Calculated properties

At the r2SCAN meta-GGA level, LaAlSi2 [P-3m1, No. 164] shows a per-axis rms displacement of La atoms from equilibrium at 298 K of 0.079 angstrom, a per-axis rms displacement of Al atoms from equilibrium at 298 K of 0.088 angstrom and a per-axis rms displacement of Si atoms from equilibrium at 298 K of 0.086 angstrom.

According to HSE06 + spin-orbit coupling, p-type transport in La3WO6(BO3) [P63, No. 173] (remark: The holes are so heavy that they may hop rather than move in bands, which the calculation assumes) has a peak thermoelectric power factor per relaxation time at 300 K of 9.1 ×10¹⁰ W/(m K² s), a peak thermoelectric power factor per relaxation time at 600 K of 11 ×10¹⁰ W/(m K² s) and a peak thermoelectric power factor per relaxation time at 900 K of 10 ×10¹⁰ W/(m K² s).

According to PBEsol + spin-orbit coupling, Nb5Sb4 [I4/m] has an energy below which phonons contribute half of the electrical resistivity at 77 K of 14 meV.

According to r²SCAN+rVV10, La2YScSe6 [P21/c, No. 14] has an average on-site IFC (La) of 96 N/m, an average on-site IFC (Y) of 139 N/m, an average on-site IFC (Sc) of 121 N/m and an average on-site IFC (Se) of 94 N/m.

At the HSE06 + spin-orbit coupling level, p-type transport in Ag2SnTeS2 [Cmc21, No. 36] shows a peak thermoelectric power factor per relaxation time at 300 K of 8.3 ×10¹⁰ W/(m K² s), a peak thermoelectric power factor per relaxation time at 600 K of 24 ×10¹⁰ W/(m K² s) and a peak thermoelectric power factor per relaxation time at 900 K of 38 ×10¹⁰ W/(m K² s).

At the r²SCAN+rVV10 level, CaYBiSe4 [P2/m, No. 10] (calculated at 300 K) shows a lattice thermal conductivity of 3.3 W m⁻¹ K⁻¹, a lattice thermal conductivity κ_pure of isotopically pure material of 3.3 W m⁻¹ K⁻¹, a phonon thermal conductivity κph in grains of size 100 nm of 2.3 W m⁻¹ K⁻¹, a lattice thermal diffusivity (D_lat) of 2.3 mm²/s, a volumetric heat capacity at constant volume of 1.41 MJ/(m³ K) and a Cv-weighted anharmonic phonon linewidth as % of frequency of 1.7.

At the r2SCAN meta-GGA level, Zr2ON2 [I4/mmm, No. 139] (calculated at 600 K) shows a cubic anharmonic force as a percentage of the harmonic force at classical thermal displacements of 18, a percentage contribution of four-phonon processes to the scattering of heat-carrying phonons of 21 and a percentage of κ_lat carried by phonon coherences of 4.

According to r²SCAN+rVV10 and PBEsol+U, BaMnBiF [P4/nmm, No. 129] has a static εr of 14.

At the r2SCAN meta-GGA level, K [Im-3m, No. 229] shows a critical temperature for superconductivity with Coulomb parameter μ* = 0.10 of 0.00 K and a critical temperature for superconductivity with Coulomb parameter μ* = 0.16 of 0.00 K.

According to r²SCAN+rVV10, InGa3Sb4 [P-43m] has a first moment of the normalized phonon density of states of 139 cm-1, a θD (from mean phonon frequency) of 266 K, a maximum phonon gap of 0 cm-1, a vibrational zero-point energy of 25.8 meV atom⁻¹ and a constant-volume specific heat (Cv, 298 K) of 0.235 kJ/(kg K).

According to r2SCAN meta-GGA, PtCu7 [Fm-3m, No. 225] has a per-axis rms displacement of Pt atoms from equilibrium at 0 K of 0.028 angstrom and a per-axis rms displacement of Cu atoms from equilibrium at 0 K of 0.042 angstrom.

At the r2SCAN meta-GGA level, SnSi2As4 [P-42m, No. 111] (calculated at 600 K) shows a lattice thermal conductivity of 5.7 W m⁻¹ K⁻¹, a lattice thermal conductivity κ_pure of isotopically pure material of 5.8 W m⁻¹ K⁻¹, a phonon thermal conductivity κph in grains of size 100 nm of 3.7 W m⁻¹ K⁻¹, a lattice thermal diffusivity (D_lat) of 3.4 mm²/s, a volumetric heat capacity at constant volume of 1.69 MJ/(m³ K) and a Cv-weighted anharmonic phonon linewidth as % of frequency of 1.3.